DFT results

| crystal | symmetry | method | volume [Å³/atom] |
|---|---|---|---|
| B2 CaCd | Pm-3m | PET-OMat-S (machine-learned potential) | 29 |